First-principles data

| crystal | symmetry | system | functional | remark | result |
|---|---|---|---|---|---|
| CoMnB₃ | Cmcm | - | PBEsol | - | largest phonon-limited transport spin polarisation along any direction 0.00 %; magnitude of the mean phonon-limited current spin polarization 0.00 %; ρ_el-ph (T = 300 K, lowest-resistivity direction) 48.09 micro-ohm cm |
| Ta₄Au₂O₁₁ | Cc | - | r2SCAN | - | mass per unit volume 10.23 g/cm3; E_compound − E_competing phases 148 meV atom⁻¹; cohesive energy (E_coh) 6.52 eV per atom |
| Ga2AlN3 | Cmc21 | - | r2SCAN | with a line 86% as strong at 588 cm⁻¹ | frequency of the most intense infrared-active mode 559 cm^-1 |
| AuScSi | P6̄m2 | - | r2SCAN | - | formation energy from the elements -0.81 eV per atom |
| In₃NbTi₄ | P4/mmm | - | r2SCAN+rVV10 | - | B_0 120 GPa |
| Al2SbP | R3m | - | r2SCAN | - | mass per unit volume 3.47 g/cm3; E_compound − E_competing phases 93 meV atom⁻¹; cohesive energy (E_coh) 3.69 eV per atom |
| langbeinite-type W₃Mg₂Cs₂O₁₂ | - | - | r2SCAN with the gap of HSE06, with independent particles | - | max. principal RI (λ = 450 nm) 1.84 |
| LaPtSi2 | Cmcm | (001) surface | r2SCAN | - | surface energy γ 1.23 J/m^2 |
| pyrite-type CdSe2 | Pa-3 | - | strained cells' levels (r2SCAN, without spin-orbit coupling) | - | electron DP constant 2.5 eV |
| GaPd₁₄Si | P4/mmm | - | r2SCAN | - | formation energy from the elements -0.23 eV per atom |
| CaGe₃Se₄ | R3m | - | r2SCAN | - | high-frequency dielectric constant ε_∞ (r2SCAN) 15.65 |
| SnRhS | P2₁/c | temperature: 600, bands: hse06, doping: 19 | Boltzmann transport with scattering in proportion to the density of states (r2SCAN's bands fitted to HSE06's, with spin-orbit coupling) | - | n-type Seebeck coefficient S (10¹⁹ cm⁻³, 600 K, DOS-proportional scattering) -313 uV/K; S (p = 10¹⁹ cm⁻³, T = 600 K, 1/τ ∝ DOS) 325 uV/K |
| In₂NiBa | Cmcm | (041) facet, NSP calculation | r2SCAN | - | surface energy γ 0.72 J/m^2 |
| Ga4Se3S2 | C2/m | - | LDA | - | spin-fluctuation repulsion μ_s 0.03 |
| MgCr2B6 | Immm | - | r2SCAN | - | rms Fermi velocity 2.94 10⁵ m/s; plasma frequency ω_p along a 3.06 eV; Drude plasma frequency for E ∥ b 3.40 eV; Drude plasma frequency for E ∥ c 2.53 eV |
| Ga₂Te₅ | C2/m | - | a calculation of effective masses (r2SCAN on HSE06+D3's structure, without spin-orbit coupling) | - | electron density-of-states effective mass 1.42 m_e; density of states effective mass of holes m_dh 0.84 m_e; avg. m_h* 0.33 m_e; minimum energy separation to the next conduction band for states near the CBM 0.27 eV; electron effective mass in the lightest direction 0.32 m_e; electron effective mass in the heaviest direction 3.34 m_e |
| Bi₅Sc₆Te | P6̄2m | - | r2SCAN | - | elastic shear modulus 39 GPa; Young modulus 97 GPa |
| Mn2Fe3Al4 | P-3m1 | - | r2SCAN, for the best-conducting or the mean polarisation | above a zero of ε1 at 2.04 eV that is too damped to count | lowest plasmon energy for the most conductive or the average polarisation 18.06 eV |
| C₄N₆ | Cmce | (201) facet | r2SCAN | - | surface energy γ 0.06 J/m^2 |
| melilite-type ZnCa₂Ge₂O₇ | - | (201) facet | r2SCAN | - | surface energy γ 0.90 J/m^2 |
| stannite Ag2CdGeSe4 | I-42m | - | r2SCAN+rVV10 | - | B_0 55 GPa |
| SnZrO₄ | P2/c | - | HSE06 | - | calculated smallest direct gap 5.41 eV |
| SrCo2Ga3 | P6/mmm | (11-21) surface | r2SCAN | - | surface energy γ 0.94 J/m^2 |
| BaZnAsF | P4/nmm | temperature: 480 | r2SCAN | - | κ_L along the highest-κ direction at 480 K (r2SCAN, BTE) 2.82 W/mK; average lattice thermal conductivity κ_L at 480 K without isotope scattering (Boltzmann transport equation, r2SCAN) 2.54 W/mK; four-phonon scattering rate of heat-carrying phonons normalized to their total rate at 480 K (Boltzmann equation, r2SCAN functional) 10.7 %; thermal-conductivity-weighted median phonon mean free path at 480 K from r2SCAN BTE calculations 14.0 nm; aa component of the lattice thermal conductivity tensor at 480 K (BTE with r2SCAN force constants) 2.82 W/mK; b-axis lattice thermal conductivity at 480 K from the Boltzmann transport equation with r2SCAN 2.82 W/mK |